Calculated properties

When substitutional Zn on the B site in cubic BAs (F-43m) (charge -1, atom: As with 3 B at 2.05 Å and 1 Zn at 2.27 Å, 2.3 Å from the defect) is calculated with PBEsol ΔSCF on r2SCAN geometries (remark: such values missed their lab check), the core-level As 3d binding-energy shift (relative to the perfect crystal) is -1.04 eV.
When an As atom (bonded to 1 Ga at 2.46 Å, 1 Al at 2.51 Å and 1 In at 2.69 Å; 0.0 Å from the defect's centre; 0.8 Å into the In0.5Ga0.5As from the interface) at an As dangling bond (backed by one Al, one Ga and one In) (charge -1; 0.8 Å into the In0.5Ga0.5As from the interface) in a stack of Al2O3 on As-terminated In0.5Ga0.5As(001) is calculated with PBEsol ΔSCF on HSE06 geometries (remark: atoms' shifts narrowly missed their lab check; one small model of the interface; the alloy is an ordered stand-in), the core-level As 3d binding-energy shift (relative to the mean line inside the In0.5Ga0.5As without the defect) is -0.55 eV, the initial-state part of the As 3d shift (relative to the mean line inside the In0.5Ga0.5As without the defect) is -0.58 eV and the final-state (screening) part of the As 3d shift (relative to the mean line inside the In0.5Ga0.5As without the defect) is 0.03 eV.
When C on As's site next to a vacancy of As in zinc-blende GaAs (F-43m) (charge +2, atom: As with 4 Ga at 2.39 to 2.50 Å, 4.0 Å from the defect) is calculated with r2SCAN ΔSCF (remark: such values missed their lab check; one k-point can split like atoms by about 0.3 eV), the core-level As 3d binding-energy shift (relative to the perfect crystal) is 0.58 eV, the initial-state part of the As 3d shift (relative to the perfect crystal) is 0.60 eV and the final-state (screening) part of the As 3d shift (relative to the perfect crystal) is -0.02 eV.
When the vacancy-H pair (V_As–H_i) in CuAu-type In0.5Ga0.5As (In and Ga in alternate (001) planes (the real alloy is mostly random), charge +2, atom: As with 2 Ga at 2.49 Å and 2 In at 2.66 to 2.68 Å, 4.0 Å from the defect) is calculated with PBEsol ΔSCF on r2SCAN geometries (remark: such values missed their lab check; one k-point can split like atoms by about 0.3 eV), the core-level As 3d binding-energy shift (relative to the perfect crystal) is 0.50 eV.
We ran HSE06 ΔSCF on r2SCAN geometries on Si on Al's site in zinc-blende AlAs (F-43m) (charge +1, atom: As with 1 Si at 2.40 Å and 3 Al at 2.50 Å, 2.4 Å from the defect) (remark: such values missed their lab check) and found that its core-level As 3d binding-energy shift (relative to the perfect crystal) is 0.76 eV.
We ran HSE06 ΔSCF on an As atom (bonded to 2 Ga at 2.49 Å and 2 In at 2.62 Å; 9.5 Å into the In0.5Ga0.5As from the interface) in a stack of In0.5Al0.5As grown pseudomorphically on In0.5Ga0.5As(001) (remark: atoms' shifts narrowly missed their lab check; one small model of the interface; the alloy is an ordered stand-in) and found that its core-level As 3d binding-energy shift (relative to the mean line inside the In0.5Ga0.5As) is 0.00 eV.
When the As-N pair (As_Si–N_O) in low quartz (SiO2) (charge 0, atom: As with 1 N at 1.66 Å and 3 O at 1.72 to 1.73 Å, part of the defect) is calculated with r2SCAN ΔSCF (remark: such values missed their lab check), the core-level As 3d binding-energy shift (relative to As on Si's site at charge +1) is -2.47 eV, the initial-state part of the As 3d shift (relative to As on Si's site at charge +1) is -2.39 eV and the final-state (screening) part of the As 3d shift (relative to As on Si's site at charge +1) is -0.08 eV.
When As on Ge's site next to N on Ge's site in diamond-cubic Ge (Fd-3m) (at the measured lattice, charge 0, atom: As with 3 Ge at 2.45 to 2.46 Å and 1 N at 3.14 Å, part of the defect) is calculated with HSE06 ΔSCF on r2SCAN geometries (remark: such values missed their lab check; one k-point can split like atoms by about 0.3 eV), the core-level As 3d binding-energy shift (relative to As on Ge's site at charge +1) is -1.08 eV.